Within HSE, strontium on the gallium site (Sr_Ga) in wurtzite GaN (P6₃mc, #186) (charge 0, spin 1/2, about Cs symmetry, nucleus: N with 3 Ga at 1.96 to 1.98 Å and 1 Sr at 2.32 Å, with the most spin) is found to have an isotropic ¹⁴N hyperfine coupling a of 30.9 MHz, an axial ¹⁴N hyperfine coupling b (A∥ = a + 2b) of 37.3 MHz, a quadrupole coupling eQVzz/h of ¹⁴N of 3.87 MHz, a field-gradient asymmetry η of 0.04, a net spin on the atom (in its Voronoi cell) of 0.787 electrons and a net s spin on the atom (in its PAW sphere) of 0.021 electrons. Within DD-PBE0 on HSE06 geometries, a zirconium–oxygen defect pair (Zr_Al–O_N) in 2H-AlN (charge -1, spin 1/2, about Cs symmetry, nucleus: N with 4 Al at 1.89 to 1.92 Å, 3.51 Å from the atom with the most spin, mean of 2 alike) is found to have an isotropic ¹⁴N hyperfine coupling a of 8.95 MHz, an axial ¹⁴N hyperfine coupling b (A∥ = a + 2b) of 0.70 MHz, a quadrupole coupling eQVzz/h of ¹⁴N of 0.23 MHz and a net spin on the atom (in its Voronoi cell) of 0.026 electrons. Within r2SCAN on HSE06 geometries, a germanium–carbon defect pair (Ge_Si–C_Si) in beta-Si₃N₄ (P6₃/m, #176) (charge +1, spin 1/2, about C1 symmetry, nucleus: N with 3 Si at 1.74 to 1.75 Å, 2.79 Å from the atom with the most spin) (remark: in a test radical the isotropic part was over 25% off the all-electron value) is found to have an isotropic ¹⁴N hyperfine coupling a of 7.59 MHz and an axial ¹⁴N hyperfine coupling b (A∥ = a + 2b) of 4.13 MHz. Within DD-PBE0 on HSE06 geometries, a vacancy–silicon defect pair (Va_B–Si_B) in h-BN (P6₃/mmc, #194) (at the measured lattice, charge -1, spin 1/2, about C1 symmetry, nucleus: N with 2 B at 1.42 to 1.58 Å and 1 Si at 1.64 Å, part of the defect, 2.81 Å from the atom with the most spin) is found to have an isotropic ¹⁴N hyperfine coupling a of -0.59 MHz, an axial ¹⁴N hyperfine coupling b (A∥ = a + 2b) of 0.49 MHz, a quadrupole coupling eQVzz/h of ¹⁴N of -2.49 MHz and a net spin on the atom (in its Voronoi cell) of 0.004 electrons. Within DD-PBE0 on HSE06 geometries, a hydrogen–nitrogen defect pair (Hᵢ–N_As) in cubic GaAs (charge 0, spin 1/2, about C3v symmetry, nucleus: N with 1 H at 1.04 Å and 3 Ga at 2.05 Å, part of the defect, 3.23 Å from the atom with the most spin) is found to have an isotropic ¹⁴N hyperfine coupling a of 49.9 MHz, an axial ¹⁴N hyperfine coupling b (A∥ = a + 2b) of 3.27 MHz, a quadrupole coupling eQVzz/h of ¹⁴N of -0.05 MHz and a net spin on the atom (in its Voronoi cell) of 0.064 electrons. A nitrogen–nitrogen defect pair (N_O–N_O) in o-HfO₂ (Pca2₁, #29) (charge +1, spin 1/2, on the O site with 3 Hf at a mean 2.10 Å and the O site with 3 Hf at a mean 2.10 Å, about C1 symmetry, nucleus: N with 1 N at 1.37 Å and 2 Hf at 2.05 to 2.16 Å, part of the defect and with the most spin) was studied in r2SCAN on HSE06 geometries (remark: the electron may be partly the host's own; in a test radical the isotropic part was over 25% off the all-electron value), where its isotropic ¹⁴N hyperfine coupling a equals 36.6 MHz and its axial ¹⁴N hyperfine coupling b (A∥ = a + 2b) equals 28.9 MHz. A nitrogen–fluorine defect pair (N_O–F_O) in anatase (TiO₂) (charge +1, spin 1/2, about Cs symmetry, nucleus: N with 3 Ti at 2.00 to 2.05 Å, part of the defect and with the most spin) was studied in DD-PBE0 on HSE06 geometries (remark: this charge is never the stable one), where its isotropic ¹⁴N hyperfine coupling a equals 18.2 MHz, its axial ¹⁴N hyperfine coupling b (A∥ = a + 2b) equals 35.9 MHz, its quadrupole coupling eQVzz/h of ¹⁴N equals 5.64 MHz and its net spin on the atom (in its Voronoi cell) equals 0.832 electrons. A nitrogen–boron defect pair (N_O–B_Si) in Si₂N₂O (Cmc2₁, #36) (charge -1, spin 1/2, about C1 symmetry, nucleus: N with 1 B at 1.60 Å and 2 Si at 1.70 to 1.71 Å, 2.43 Å from the atom with the most spin) was studied in r2SCAN on HSE06 geometries (remark: in a test radical the isotropic part was over 25% off the all-electron value), where its isotropic ¹⁴N hyperfine coupling a equals 16.7 MHz and its axial ¹⁴N hyperfine coupling b (A∥ = a + 2b) equals 3.68 MHz. Within DD-PBE0 on HSE06 geometries, a vacancy–nitrogen defect pair (Va_Mg–N_O) in MgO (Fm3̄m, #225) (charge +1, spin 1, about Cs symmetry, nucleus: N with 1 O at 1.30 Å and 1 Mg at 2.17 Å, part of the defect and with the most spin) is found to have an isotropic ¹⁴N hyperfine coupling a of 41.7 MHz, an axial ¹⁴N hyperfine coupling b (A∥ = a + 2b) of -20.9 MHz, a quadrupole coupling eQVzz/h of ¹⁴N of 2.41 MHz and a net spin on the atom (in its Voronoi cell) of 1.432 electrons. Within HSE, a nitrogen–nitrogen defect pair (N_O–N_O) in α-quartz GeO₂ (P3₁21, #152) (charge +1, spin 1/2, about C1 symmetry, nucleus: N with 1 N at 1.35 Å and 2 Ge at 1.92 to 1.96 Å, part of the defect, 1.35 Å from the atom with the most spin) is found to have an isotropic ¹⁴N hyperfine coupling a of 25.8 MHz, an axial ¹⁴N hyperfine coupling b (A∥ = a + 2b) of 24.0 MHz, a quadrupole coupling eQVzz/h of ¹⁴N of 3.36 MHz, a field-gradient asymmetry η of 0.62, a net spin on the atom (in its Voronoi cell) of 0.450 electrons and a net s spin on the atom (in its PAW sphere) of 0.014 electrons.